We ran r²SCAN with HSE06 band edges on a B_Mg center in MgO (remark: this method missed its lab check on levels) and found that its ZPL (h⁺ capture at q = 0) is 5.52 eV, its lattice relaxation energy for hole capture by the 0 charge state is 1.94 eV, its mean energy of the phonons coupled to hole capture by a centre of charge 0 is 82 meV, its lower bound on the electron–phonon coupling strength (Huang–Rhys S) for hole capture at defect charge 0 is 23.7, its ΔE_b (classical, nonradiative hole capture, q = 0) is 1.65 eV and its 300 K emission peak width (FWHM) for capture of a VBM hole by the 0 charge state is 0.98 eV.
When a Hf_C center in 3C-SiC [F-43m] is calculated with HSE06 (remark: a charge may not be stable), the ZPL (h⁺ capture at q = +1) is 1.56 eV, the lattice relaxation energy for hole capture by the +1 charge state is 0.45 eV, the mean energy of the phonons coupled to hole capture by a centre of charge +1 is 49 meV, the lower bound on the electron–phonon coupling strength (Huang–Rhys S) for hole capture at defect charge +1 is 9.2, the ΔE_b (classical, nonradiative hole capture, q = +1) is 0.67 eV and the emission peak energy for radiative hole capture in charge state +1 is 1.11 eV.
When vanadium replacing La in hexagonal La2O3 is calculated with r²SCAN with HSE06 band edges (remark: this method missed its lab check on levels), the ZPL (h⁺ capture at q = +1) is 2.74 eV, the lattice relaxation energy for hole capture by the +1 charge state is 1.21 eV, the mean energy of the phonons coupled to hole capture by a centre of charge +1 is 68 meV, the lower bound on the electron–phonon coupling strength (Huang–Rhys S) for hole capture at defect charge +1 is 17.8, the ΔE_b (classical, nonradiative hole capture, q = +1) is 0.48 eV and the 300 K emission peak width (FWHM) for capture of a VBM hole by the +1 charge state is 0.73 eV.
We ran r²SCAN with HSE06 band edges on a Se_O center in ZrO2 [P42/nmc] (remark: the carriers may be the host's own) and found that its ZPL (h⁺ capture at q = -2) is 5.05 eV, its lattice relaxation energy for hole capture by the -2 charge state is 0.69 eV, its mean energy of the phonons coupled to hole capture by a centre of charge -2 is 58 meV, its ΔE_b (classical, nonradiative hole capture, q = -2) is 6.83 eV and its 300 K emission peak width (FWHM) for capture of a VBM hole by the -2 charge state is 0.53 eV.
We ran DD-RSH-CAM on a Cr_i center in h-BN [P63/mmc] (remark: a lower state may be missing; this method missed its lab check on levels) and found that its zero-phonon line (ZPL) for electron capture at q = +2 is 4.37 eV, its relaxation energy for electron capture in charge state +2 is 0.73 eV, its mean energy of the phonons coupled to electron capture by a center of charge +2 is 101 meV, its classical CC-diagram barrier to nonradiative electron trapping by a defect of charge +2 is 4.55 eV, its luminescence peak if a centre of charge +2 captures an electron radiatively is 3.64 eV and its full width at half maximum of the emission band at 300 K for electron capture at charge +2 is 0.65 eV.
We ran r²SCAN with HSE06 band edges on Ru on Al's site in YAl3N4 [Cm] (an ordered alloy, on the 2a site with 4 N neighbours at a mean 1.95 Å) and found that its ZPL (h⁺ capture at q = 0) is 2.02 eV, its lattice relaxation energy for hole capture by the 0 charge state is 0.70 eV, its mean energy of the phonons coupled to hole capture by a centre of charge 0 is 63 meV, its lower bound on the electron–phonon coupling strength (Huang–Rhys S) for hole capture at defect charge 0 is 11.0, its ΔE_b (classical, nonradiative hole capture, q = 0) is 0.63 eV and its 300 K emission peak width (FWHM) for capture of a VBM hole by the 0 charge state is 0.54 eV.
When a Ru_i center in GaAs is calculated with r²SCAN with HSE06 band edges (remark: a lower state may be missing), the zero-phonon line (ZPL) for electron capture at q = +1 is 0.79 eV, the relaxation energy for electron capture in charge state +1 is 0.18 eV, the mean energy of the phonons coupled to electron capture by a center of charge +1 is 21 meV, the Huang–Rhys factor S (lower bound, electron capture, q = +1) is 8.9, the classical CC-diagram barrier to nonradiative electron trapping by a defect of charge +1 is 0.49 eV and the full width at half maximum of the emission band at 300 K for electron capture at charge +1 is 0.24 eV.
We ran DD-RSH-CAM on a Mo_Ti center in tetragonal TiPbO3 [P4mm] and found that its zero-phonon line (ZPL) for electron capture at q = +2 is 2.35 eV, its relaxation energy for electron capture in charge state +2 is 0.91 eV, its mean energy of the phonons coupled to electron capture by a center of charge +2 is 86 meV, its Huang–Rhys factor S (lower bound, electron capture, q = +2) is 10.6, its classical CC-diagram barrier to nonradiative electron trapping by a defect of charge +2 is 0.57 eV and its luminescence peak if a centre of charge +2 captures an electron radiatively is 1.44 eV.